DFT results

Task: estimate the r²SCAN+rVV10 result for the etch step (*O)2SiCl2 + HCl(g) + H2O(g) → (*O)SiCl3 + *OH + H2O(g) (HCl breaking the Si-O back bond, with H2O as the proton's relay; once the site has reacted with 1 HCl) on amorphous SiO2 with 4.1 OH per nm² (at the Si that starts bonded to O at 1.60, O at 1.61, Cl at 2.02 and Cl at 2.04 Å, whose 1.61 Å bond breaks, 1.45 nm² cell) (remark: one patch of a glass that a learned potential made; one site of one small amorphous model; the surface is metastable, as it has a lower form).
Answer: length of the new Si-Cl bond in the product 2.03 Å and length of the new O-H bond in the product 0.97 Å

Q: What does r²SCAN+rVV10 give for the etch step (*Si)2SiCl2 + HCl(g) → (*Si)SiCl3 + *SiH (HCl breaking the Si-Si back bond; once the site has reacted with 1 HCl) on (111) surface of silicon with one Cl atop every top-layer Si atom (1.15 nm² surface cell) (remark: includes the strain of a crowded layer)?
A: The length of the new Si-Cl bond in the product is 2.03 Å and the length of the new Si-H bond in the product is 1.48 Å.